Calculated properties

Crystal	Symmetry	System	Theory	Remark	Formation energy E_f [eV]
beta-TeI	C2/m	I_Te⁰ (3-fold site), 24-site supercell, μ_I at the I-rich limit	HSE06+D3(BJ)	doubtful: it includes the strain energy of another functional's geometry	0.24
Ga5AlNP5	Pm	neutral Ga vacancy (site 5 of 5), 24-atom cell, from the pure elements	r2SCAN+D3(BJ)	-	4.65